{"formula": "gaseous GeH4", "case": "name: germane", "xc": "binary-encounter-Bethe (BEB) theory on G0W0 levels//ωB97X-D3(BJ)", "remark": "not checked against measurements", "total electron-impact ionization cross section at 200 eV [Å²]": 3.52, "total electron-impact ionization cross section at 500 eV [Å²]": 1.93, "total electron-impact ionization cross section at 1000 eV [Å²]": 1.14}